{"formula": "gaseous MoF3Cl2", "case": "name: dichlorotrifluoromolybdenum", "xc": "B2GP-PLYP-D3(BJ)//ωB97X-D3(BJ)", "remark": "not checked against measurements", "first vertical ionization energy [eV]": 9.57, "IE_ad [eV]": 9.36, "E(neutral) − E(anion) with both at the neutral equilibrium geometry [eV]": 3.04, "adiabatic electron affinity [eV]": 3.57, "negative-ion vertical detachment energy [eV]": 3.93}
{"formula": "the gas-phase reaction AlMe2(NHEt) → AlMe2 + NHEt", "xc": "a collision-limit estimate on ωB97M(2)//PBE0-D3(BJ)", "remark": "not checked against measurements", "upper-bound log10 k(p→∞) at 200 °C, with k in s⁻¹": -28.8, "upper-bound log10 k(p→∞) at 300 °C, with k in s⁻¹": -20.4, "upper-bound log10 k(p→∞) at 400 °C, with k in s⁻¹": -14.6}
{"formula": "InGaZnO₄ in the amorphous state", "case": "Ga atom (bonded to 4 O at 1.79 to 1.90 Å), defect-free, quenched sample 8", "xc": "LAK on r2SCAN geometries", "remark": "such values missed their lab check; a learned potential made the glass", "⁷¹Ga quadrupolar coupling constant C_Q [MHz]": 19.1}
{"formula": "clean Si(001)-2×1, strained by −3.0% in its plane", "case": "reaction Ge2H6(g) → GeH3* + GeH3* (dissociative adsorption; the two halves go to facing atoms of two dimer rows) at whichever two nearby dimer atoms give the lowest path (bare Si and bare Si), 2.22 nm² cell", "xc": "r2SCAN+rVV10", "remark": "this method missed its lab check on barriers; a state with two lone dangling bonds may have a lower, spin-polarized form", "activation energy from the adsorbed state [eV]": 0.69, "apparent barrier referenced to separated reactants [eV]": -0.01, "Ea,rev [eV]": 2.04, "energetic span of the reaction path (largest rise from any state to a later one) [eV]": 0.69}
{"formula": "α-quartz O₂Si", "sg": "P3₂21", "case": "P substituting for Si paired with Ga substituting for Si, charge -1, spin 1/2, about C1 symmetry, nucleus: Si with 4 O at 1.61 to 1.62 Å, 3.03 Å from the atom with the most spin", "xc": "HSE06", "remark": "this charge is never the stable one", "site spin magnetisation (Voronoi-cell integration) [electrons]": 0.004, "net p-electron spin within the atom's projector augmented-wave sphere [electrons]": 0.001, "d contribution to the site's PAW-sphere spin magnetisation [electrons]": 0.002}
{"formula": "c-[CCHCHCHCHCH]* + O* → c-[CCCHCHCHCH]* + OH* on Mo(321)", "xc": "harmonic transition-state theory on RPBE//rev-vdW-DF2", "log₁₀(k1/s⁻¹), forward step, per site with θ = 1 for each adsorbed reactant, T = 200 °C": 1.4, "log₁₀(k1/s⁻¹), forward step, per site with θ = 1 for each adsorbed reactant, T = 300 °C": 3.5, "log₁₀(k1/s⁻¹), forward step, per site with θ = 1 for each adsorbed reactant, T = 400 °C": 5.0, "log10 of the reverse reaction rate per site in s⁻¹ at unit coverages and 300 °C": 3.5}
{"formula": "cyclo[CH₂CH₂CH₂CHCH]* ⟶ cyclo[CH₂CH₂CHCHCH]* + H* on Al₃Ti(110) with Al termination", "xc": "harmonic transition-state theory on rev-vdW-DF2", "remark": "this method missed its lab check on barriers; a lower minimum than the products' lies just after the saddle", "log10 of the reverse reaction rate per site in s⁻¹ at unit coverages and 300 °C": 5.9}
{"formula": "H-covered Ge(110)", "case": "reaction SnH4(g) + H* → SnH3* + H2(g) (exchange with a surface group; the two bonds swap partners) at a surface Ge atom, 1.36 nm² cell", "xc": "r2SCAN+rVV10", "remark": "not checked against measurements", "precursor-state adsorption energy before reaction (negative = bound) [eV]": -0.18, "best-site reaction energy including product desorption, from separated reactants to separated products (best of the sites found) [eV]": -0.61}
{"formula": "orthorhombic BaNi₂P₄", "case": "r2SCAN structure, axes a < b < c", "xc": "r2SCAN + spin-orbit coupling + Boltzmann transport with a constant mean free path", "remark": "not checked against measurements", "relative resistivity change in a transverse magnetic field (orbital effect, averaged over three axes, B times mean free path of 100 T nm) [%]": 1.3, "relative resistivity change in a transverse magnetic field (orbital effect, averaged over three axes, B times mean free path of 1000 T nm) [%]": 47, "longitudinal orbital MR (three-axis average, field × mean free path = 100 T nm) [%]": 0.27, "longitudinal orbital MR (three-axis average, field × mean free path = 1000 T nm) [%]": 7.3}
{"formula": "silicon at the coincidence-lattice interface between the (110) face of Mo and the (001) face of TiN", "case": "one solute atom per 0.84 nm², matched at 12:10 surface cells, rotated by 26.2°, TiN strained by -1.9% and -4.1%", "xc": "PBEsol", "remark": "the same calculation in r2SCAN missed its lab check; an idealized interface, with no sites tried inside the TiN; the fracture surfaces are metastable", "Rice-Wang strengthening energy per solute atom (positive = strengthening, negative = embrittling), solute remaining on the Mo surface [eV]": -0.90}
{"formula": "amorphous In-Ga-Zn-O (In:Ga:Zn = 4:2:3)", "case": "O atom (bonded to 1 In and 2 Ga at 1.92 to 2.17 Å), defect-free, quenched sample 5", "xc": "HSE06 on r2SCAN geometries", "remark": "such values missed their lab check; a learned potential made the glass", "nuclear quadrupole coupling constant C_Q of ¹⁷O [MHz]": 4.09}
{"formula": "rearranged configuration of F-bearing a-Al₂O₃ after HF adsorption at 0.9 molecules/nm²", "case": "1.11 nm² cell", "xc": "r2SCAN+rVV10", "remark": "a rebuilt layer, which a real surface needn't reach; one patch of a glass that a learned potential made", "initial mean Bader charge of surface Al later bonded to 1 added F [e]": 2.59, "post-modification mean Bader charge of surface Al bound to 1 added F [e]": 2.60, "dbb(Al–O), mean over intact back bonds, before modification, surface Al bonded to 1 added F [Å]": 1.821, "final mean length of surviving Al–O back bonds at surface Al coordinated by 1 added F [Å]": 1.808}
{"formula": "self-trapped holes (a peroxide at charge +2) in amorphous In-Ga-Zn oxide (In:Ga:Zn = 10:1:1)", "case": "on atoms within a few Å of an O site at the top of the valence band, originally bonded to Ga at 1.90 Å, Zn at 2.07 Å, In at 2.20 Å, In at 2.27 Å, Fermi level at the conduction band minimum, against the perfect film", "xc": "HISS", "remark": "a learned potential made the glass; not checked against measurements, and a related check on crystals missed; one site in one model", "E_f (q = +2) [eV]": 2.70}
{"formula": "Mo adatom on Al-terminated A15 Mo3Al(110)", "case": "ideal cut, lowest-energy termination", "xc": "PBEsol", "remark": "the same calculation in r2SCAN missed its lab check on pure metals' adatoms; a lower path may exist; this ideal face wouldn't be stable in equilibrium", "activation energy for migration across [001] [eV]": 1.74, "effective diffusion barrier across [001], formation energy plus migration barrier, stoichiometric crystal at 300 °C [eV]": 2.84}
{"formula": "gas-phase dissociative electron attachment e⁻ + SiH3(NEt2) → SiH3 + NEt2⁻", "xc": "r2SCAN-D4//ωB97X-D3(BJ)", "remark": "not checked against measurements", "thermodynamic threshold (T = 0 K) [eV]": 2.78}
{"formula": "CoSi₂", "sg": "Fm3̄m", "case": "vanadium interstitial defect", "xc": "r2SCAN", "point-defect relaxation volume from a 192-site supercell calculation [Å^3]": 8.8, "distance from the point-defect atom to the closest silicon atom [Å]": 2.44, "Q_Bader(V), defect atom [e]": 0.97}
{"formula": "otherwise H-covered Si0.5Ge0.5(001)-2×1, strained to the lattice of Si (−2.0%)", "case": "reaction SiH2Cl2(g) → SiH2Cl* + Cl* (dissociative adsorption) at the two atoms of one dimer (bare Ge and bare Ge), 2.36 nm² cell", "xc": "HSE06-D3(BJ)//r2SCAN+rVV10", "remark": "r2SCAN+rVV10 missed its lab check on barriers; one random arrangement of the alloy", "activation energy from the adsorbed state [eV]": 0.44, "apparent barrier referenced to separated reactants [eV]": -0.15, "Ea,rev [eV]": 1.61, "energetic span of the reaction path (largest rise from any state to a later one) [eV]": 0.44}
{"formula": "anatase TiO2", "sg": "I41/amd", "case": "Sb on Ti's site", "xc": "HSE06", "remark": "this method missed its lab check", "upper limit of the stable charge-state range [e]": 1, "minimum stable charge q_min [e]": 0.00}
{"formula": "wz-AlN:Zn,Hf with 8.33% Zn and 8.33% Hf as percentages of all cation sites", "case": "(0001) film at +1% biaxial strain, one quasi-random Al40Zn4Hf4N48 cell, single domain", "xc": "r2SCAN+rVV10", "remark": "this method missed its lab check", "effective piezoelectric coefficient d33,f of a clamped film along the film normal [pm/V]": 6.66}
{"formula": "single Ge_Si defect 4.4 Å beneath the Si-terminated (111) surface of C54-TiSi₂", "case": "axes a < b < c", "xc": "rev-vdW-DF2", "remark": "the clean surface is partly reconstructed", "height h of Ge above the top atoms of the bare surface [Å]": -4.38, "off-center displacement of Ge [Å]": 0.01, "nearest-neighbor Ge–Si distance [Å]": 2.50, "nearest-neighbor Ge–Ti distance [Å]": 2.56, "net charge on germanium (Bader partitioning) [e]": -0.59, "maximum host-atom displacement [Å]": 0.06}
{"formula": "BaP₄Pd₂", "sg": "I4/mmm", "case": "r2SCAN structure", "xc": "r2SCAN + spin-orbit coupling", "product of bulk resistivity and electron mean free path for current along a, with constant mean free path [×10⁻¹⁶ Ω m²]": 28.5, "c-axis ρ₀λ figure of merit in the constant-mean-free-path approximation [×10⁻¹⁶ Ω m²]": 38.5, "constant-mean-free-path ρλ (harmonic mean over the three principal axes) [×10⁻¹⁶ Ω m²]": 31.2}
{"formula": "Al₈Mo₃", "sg": "C2/m", "xc": "r2SCAN + spin-orbit coupling + Boltzmann transport", "remark": "the same calculation in r2SCAN missed its lab check; it has a gap in HSE06, so may be no metal", "ρxx at 673 K (phonon-limited, along a) [uOhm cm]": 292, "phonon-limited resistivity at 673 K, yy component, along b [uOhm cm]": 665, "ρzz at 673 K (phonon-limited) [uOhm cm]": 301, "phonon-limited resistivity at 673 K, xz component [uOhm cm]": -75.9, "orientationally averaged phonon-limited resistivity at 673 K [uOhm cm]": 344}
{"formula": "Al substituting for Cu at the coincidence interface of Al-terminated θ-CuAl2(001) with Ti(0001)", "case": "one antisite atom per 1.08 nm², matched at 3:15 surface cells, rotated by 15°, Ti strained by 0.1% and -3.6%", "xc": "PBEsol", "remark": "the same calculation in r2SCAN missed its lab check; an idealized interface, with no sites tried inside the Ti; the partner has distorted; the interface was relaxed in a higher electronic state; the conductor would break within itself first", "ΔW_sep (Rice–Wang) per antisite atom, antisite left on the Ti fracture surface, <0 embrittling [eV]": 0.76}
{"formula": "perovskite KTaO3", "case": "(001) film at -2% biaxial strain, space group P4mm, pseudocubic axes a ≤ b", "xc": "PBEsol", "remark": "not checked against measurements", "a [Å]": 3.907, "unit-cell dimension b [Å]": 3.907, "lattice constant c [Å]": 4.060, "cell volume divided by the number of formula units [Å^3]": 61.97, "avg. ∠M–X–M (X = anion linking MX₆ octahedra) [deg]": 174.6}
{"formula": "gaseous PbI4", "case": "name: lead tetraiodide", "xc": "PBE0-D3(BJ)//ωB97X-D3(BJ)", "remark": "not checked against measurements; probably a little low, as the bonds to iodine come out too short", "E(neutral) − E(anion) with both at the neutral equilibrium geometry [eV]": 2.80, "negative-ion vertical detachment energy [eV]": 3.69}
{"formula": "Zn(C₂H₅)(acac)(ads) → Zn(C₂H₅)(ads) + acac(ads) on Ni(111)", "case": "acac: acetylacetonate", "xc": "rev-vdW-DF2", "remark": "this method missed its lab check; no saddle was found on the path", "activation energy along the proposed path, from the adsorbed reactant [eV]": 0.01, "Ea,app along the proposed path (gas-phase reactant as reference) [eV]": -1.95}
{"formula": "saturated AlN(101̄0) with one Al–NH₂ bond per topmost Al and one N–H bond per topmost N", "case": "band of the Al-N stretch of NH2 bonded to Al and Mo (mixed with the rock of NH2 bonded to Al and Mo; wag of NH2 bonded to Al; one mode per cell) at the reacting site after the step N-H* + MoO2Cl2 → N-MoO2Cl* + HCl, 0.9 nm² cell", "xc": "PBEsol", "remark": "not checked against measurements; the product may have lower forms", "per-cell infrared absorption intensity for light polarized normal to the surface [km/mol]": 0.2}
{"formula": "CH₃CH(CH₃)CHC(CH₃)CH₃ on Ru(101̄1)", "xc": "r2SCAN+rVV10//rev-vdW-DF2", "remark": "the same calculation in rev-vdW-DF2 missed its lab check on binding energies", "adsorption Gibbs free energy ΔG_ads(T, p) at T = 200 °C and p = 10 Pa, harmonic approximation [eV]": -0.49, "adsorption Gibbs free energy ΔG_ads(T, p) at T = 300 °C and p = 10 Pa, harmonic approximation [eV]": -0.19, "adsorption Gibbs free energy ΔG_ads(T, p) at T = 400 °C and p = 10 Pa, harmonic approximation [eV]": 0.11}
{"formula": "elementary step *SiH₃Cl → *SiH₂Cl + *H on the Ni/Si-terminated (010) facet of NiSi in the cell setting with b < a < c", "xc": "RPBE//rev-vdW-DF2", "transition-state energy relative to the adsorbed reactant [eV]": 0.16, "TS energy vs. gas-phase reactant [eV]": -0.06}
{"formula": "a regular Si atom (as a self-trapping site) near the interface of monoclinic HfO2(001) on amorphous SiO2", "case": "0.6 Å into the amorphous SiO2 from interface 1, at a site bonded to 4 O, Fermi level at the VBM of monoclinic HfO2", "xc": "HSE06", "remark": "one site in one model; not checked against measurements", "relative formation energy at q = 0, referenced to the neutral site as built [eV]": 0.00}
{"formula": "gas-phase dissociation iPrOH → iPr + OH", "case": "parent molecule: isopropanol", "xc": "r2SCAN-D4//ωB97X-D3(BJ)", "remark": "not checked against measurements", "0 K bond dissociation energy [eV]": 3.71}
{"formula": "NH3 adsorbed on Co(0001)", "xc": "detailed balance with unit sticking on RPBE//rev-vdW-DF2", "remark": "the same calculation in rev-vdW-DF2 missed its lab check on binding energies", "log10 of the desorption rate constant in s⁻¹ at 200 °C": 12.1, "log10 of the desorption rate constant in s⁻¹ at 300 °C": 12.6, "log10 of the desorption rate constant in s⁻¹ at 400 °C": 12.9}